DFT results

a-InGaZnO4 with 6.9 surface OH sites per nm², band of the Ga-O stretch of O bonded to Ga and Si (mixed with the Si-O stretch of O bonded to Ga and Si; 2 modes per cell) at the reacting site after the step O-H* + O-SiH3* → (O)2SiH2* + H2 (earlier: SiH3(NiPr2) binds at O-H and loses NiPr2 as HNiPr2), A_cell = 1.2 nm² / rev-vdW-DF2 (remark: such values missed their lab check in r2SCAN+rVV10; one small patch, and a learned potential made the glass; the product may have lower forms) / intensity-weighted centroid of the harmonic frequencies 527 cm⁻¹
AlTi2C (11-20) (P63/mmc), MAX-phase structure, 12.2 Å slab, relaxed in the 1×1 cell, cut between atomic planes 1.53 Å apart, with Ti, Al and C outermost on both sides, for the Ti atom 1.51 Å below the outermost atom / r²SCAN (remark: may depend on the slab's thickness; r2SCAN probably overstates the clean faces' magnetism) / out-of-plane displacement Δz from the bulk site (positive outward) -0.01 angstrom / in-plane displacement from the bulk position 0.01 angstrom / Bader charge 1.40 e / closest Ti-C contact 2.063 angstrom / atomic magnetic moment 0.00 μ_B
Sb_3 on Si(100)-(2×1) fully terminated by H at one H per dimer atom, without surface reaction / GGA-PBEsol (remark: the same calculation in r2SCAN+rVV10 missed its lab check; rests on an intact structure that is metastable against reacting with the surface; the flat form isn't level) / E(heaped or upright) − E(flat-lying) -0.11 eV
monoclinic HfO2 (P21/c), La on Hf's site next to Sc on Hf's site, charge -1, spin 1/2, about C1 symmetry, nucleus: Hf with 7 O at 2.05 to 2.22 Å, 3.05 Å from the atom with the most spin / DD-PBE0 on HSE06 geometries (remark: this charge is never the stable one; the isotropic part lacks core polarization) / ¹⁷⁷Hf isotropic hyperfine parameter a_iso -8.01 MHz / ¹⁷⁷Hf anisotropic hyperfine parameter b (A∥ = a + 2b) -0.38 MHz
threefold-coordinated In atom (two P neighbors, one O neighbor, one dangling bond) near the Al2O3/In-terminated InP(001) interface, 0.4 Å into the InP from interface 2, the lower cation-terminated (001) face of InP against Al2O3, total charge 0, reaction: In-H + H′2 → In-H′ + HH′ / r²SCAN (remark: one path at one site in one model; the products have a lower arrangement; not checked against measurements) / energy of the final state with respect to the neutral passivated site alone and a free H2 molecule 0.30 eV
In substituting for Ta in amorphous Ta40W35Si25, averaged over the different sites / PBEsol on r2SCAN geometries (remark: not checked against measurements; a learned potential made the glass; only 2 sites gave a value) / ΔE_sub, reference: bulk In, bulk Ta 1.83 eV
the gas-phase protolysis MoF5I + HI → MoF4I2 + HF / PBE0-D3(BJ)//ωB97X-D3(BJ) (remark: the same calculation in ωB97M-V missed its lab check on activation energies) / singlet TS enthalpy relative to isolated reactants (T = 298 K) 75.4 kJ mol⁻¹
TaN (P-6m2), Os diffusion via vacancies, on the Ta sublattice, in a pair with one Ta vacancy / RPBE on r2SCAN geometries (remark: the same calculation in r2SCAN missed its lab check) / activation energy of diffusion at a fixed vacancy concentration 2.42 eV